Computed values

| formula | system | functional | remark | result |
|---|---|---|---|---|
| gas-phase reaction VO(NEt2)3 → VO(NEt2)2 + NEt2 | - | ωB97M(2)//PBE0-D3(BJ) | not checked against measurements | BDE at 298 K 316.1 kJ mol⁻¹ |
| gas-phase reaction BH3(NCMe) → BH3 + MeCN | NCMe: acetonitrile | r2SCAN-D4//PBE0-D3(BJ) | this method missed its lab check | BDE at 298 K 108.4 kJ mol⁻¹ |
| gas-phase reaction RhCp(CO)(NCMe) → RhCp(NCMe) + CO | NCMe: acetonitrile | CCSD(T)//PBE0-D3(BJ) | not checked against measurements | BDE at 298 K 220.4 kJ mol⁻¹ |
| gas-phase reaction WBr4 → WBr3 + Br | - | CCSD(T)//PBE0-D3(BJ) | - | BDE at 298 K 307.7 kJ mol⁻¹ |
| gas-phase reaction InH3(C2H4) → InH3 + C2H4 | - | PBE0-D3(BJ) | this method missed its lab check | BDE at 298 K 34.8 kJ mol⁻¹; entropy of reaction at 298 K and 1 bar 110 J/(mol K) |
| the gas-phase reaction Mo(OMe)4 → Mo(OMe)3 + OMe | - | PBE0-D3(BJ) | not checked against measurements; a ground state's spin is unsure | BDE at 298 K 285.6 kJ mol⁻¹; entropy of reaction at 298 K and 1 bar 189 J/(mol K) |
| gas-phase reaction AlH2(SH) → AlH2 + SH | - | r2SCAN-D4//PBE0-D3(BJ) | not checked against measurements | BDE at 298 K 394.0 kJ mol⁻¹ |
| gas-phase reaction GaH2(SiH3) → GaH2 + SiH3 | - | PBE0-D3(BJ) | not checked against measurements | BDE at 298 K 280.1 kJ mol⁻¹; entropy of reaction at 298 K and 1 bar 133 J/(mol K) |
| gas-phase reaction ScCl3(SMe2) → ScCl3 + Me2S | - | ωB97M-V//PBE0-D3(BJ) | not checked against measurements | BDE at 298 K 127.8 kJ mol⁻¹; Gibbs free energy of reaction at 298 K and 1 bar 83 kJ mol⁻¹; Gibbs free energy of reaction at 500 K and 1 bar 50 kJ mol⁻¹; Gibbs free energy of reaction at 700 K and 1 bar 18 kJ mol⁻¹ |
| gas-phase reaction Hf(nPr)(OMe)3 → Hf(OMe)3 + nPr | - | r2SCAN-D4//PBE0-D3(BJ) | not checked against measurements | BDE at 298 K 275.1 kJ mol⁻¹ |
| gas-phase reaction Si(OH)(OMe)3 → Si(OH)(OMe)2 + OMe | - | r2SCAN-D4//PBE0-D3(BJ) | not checked against measurements | BDE at 298 K 480.2 kJ mol⁻¹ |
| gas-phase reaction Al(SiMe3)Cl2 → AlCl2 + SiMe3 | - | ωB97M(2)//PBE0-D3(BJ) | not checked against measurements | BDE at 298 K 300.2 kJ mol⁻¹ |
| the gas-phase reaction AlCl2Br → AlCl2 + Br | - | ωB97M-V//PBE0-D3(BJ) | not checked against measurements | BDE at 298 K 410.2 kJ mol⁻¹; Gibbs free energy of reaction at 298 K and 1 bar 371 kJ mol⁻¹; Gibbs free energy of reaction at 500 K and 1 bar 344 kJ mol⁻¹; Gibbs free energy of reaction at 700 K and 1 bar 318 kJ mol⁻¹ |
| gas-phase reaction AsH2(OtBu) → AsH2 + OtBu | - | r2SCAN-D4//PBE0-D3(BJ) | not checked against measurements | BDE at 298 K 252.6 kJ mol⁻¹ |
| gas-phase reaction GeMe3Cl → GeMe2Cl + Me | - | PBE0-D3(BJ) | - | BDE at 298 K 326.6 kJ mol⁻¹; entropy of reaction at 298 K and 1 bar 171 J/(mol K) |
| the gas-phase reaction As(iBu)Cl2 → AsCl2 + iBu | - | r2SCAN-D4//PBE0-D3(BJ) | - | BDE at 298 K 233.5 kJ mol⁻¹ |
| the gas-phase reaction GaCl3(PH3) → GaCl3 + PH3 | - | PBE0-D3(BJ) | this method missed its lab check | BDE at 298 K 71.7 kJ mol⁻¹; entropy of reaction at 298 K and 1 bar 135 J/(mol K) |
| the gas-phase reaction GaH2Ph → GaH2 + Ph | - | ωB97M-V//PBE0-D3(BJ) | not checked against measurements | BDE at 298 K 364.7 kJ mol⁻¹; Gibbs free energy of reaction at 298 K and 1 bar 315 kJ mol⁻¹; Gibbs free energy of reaction at 500 K and 1 bar 281 kJ mol⁻¹; Gibbs free energy of reaction at 700 K and 1 bar 248 kJ mol⁻¹ |
| gas-phase reaction Ca(dmamp)2 → Ca(dmamp) + dmamp | dmamp: 1-dimethylamino-2-methyl-2-propoxo | CCSD(T)//PBE0-D3(BJ) | not checked against measurements; the program warned about an electronic state | BDE at 298 K 475.9 kJ mol⁻¹ |
| gas-phase reaction BCl2(Me-amd) → BCl2 + Me-amd | Me-amd: N,N'-dimethylacetamidinato | r2SCAN-D4//PBE0-D3(BJ) | not checked against measurements | BDE at 298 K 478.2 kJ mol⁻¹ |
| gas-phase reaction GaFCl2 → GaFCl + Cl | - | CCSD(T)//PBE0-D3(BJ) | not checked against measurements | BDE at 298 K 403.7 kJ mol⁻¹ |
| gas-phase reaction Pb(NEtMe)4 → Pb(NEtMe)3 + NEtMe | - | ωB97M(2)//PBE0-D3(BJ) | not checked against measurements | BDE at 298 K 122.5 kJ mol⁻¹ |
| gas-phase reaction Mo(iPr-amd)3 → Mo(iPr-amd)2 + iPr-amd | iPr-amd: N,N'-diisopropylacetamidinato | ωB97M-V//PBE0-D3(BJ) | not checked against measurements | BDE at 298 K 391.3 kJ mol⁻¹; Gibbs free energy of reaction at 298 K and 1 bar 317 kJ mol⁻¹; Gibbs free energy of reaction at 500 K and 1 bar 266 kJ mol⁻¹; Gibbs free energy of reaction at 700 K and 1 bar 215 kJ mol⁻¹ |
| gas-phase reaction ZnBr → Zn + Br | - | r2SCAN-D4//PBE0-D3(BJ) | - | BDE at 298 K 184.5 kJ mol⁻¹ |